Calculated properties

We ran r2SCAN+rVV10 on the reaction GeCl2(g) + H* → GeHCl2* (insertion in a surface bond) at a surface Si atom on H-covered Si(001)-2×1 (2.36 nm² cell) and found that its product bond length r(Ge–Si) for the newly formed bond is 2.38 angstrom and its product bond length r(Ge–H) for the newly formed bond is 1.53 angstrom.
We ran r2SCAN+rVV10 on the reaction GeH4(g) → GeH3* + H* (dissociative adsorption) at the two atoms of one dimer (bare Si and bare Si) on clean Si(001)-2×1, with one Ge atom just under the site (2.36 nm² cell) and found that its product-state bond length of the newly formed Ge–Si bond is 2.37 angstrom and its product-state bond length of the newly formed H–Si bond is 1.49 angstrom.